Simulation summary

compound  system  theory  remark  shift of the onset of the O K-edge absorption (relative to the same atom without the defect) [eV]  shift of the centroid of the O K-edge absorption (relative to the same atom without the defect) [eV]
non-crystalline In-Zn oxide of metal composition In:Zn = 1:2  O atom (of a hydroxyl; neighbours In at 2.10 Å (which has 6 O), Zn at 2.11 Å (4 O), Zn at 2.43 Å (5 O); H at 0.968 Å; 0.97 Å from the defect) at interstitial H (charge +1; as a hydroxyl; nearest metals Zn at 2.5 Å, In at 2.6 Å, Zn at 2.6 Å, Zn at 2.6 Å and In at 3.0 Å)  r2SCAN with half a core hole  such values missed their lab check; a learned potential made the glass; includes a lasting rearrangement of the glass  2.13  1.16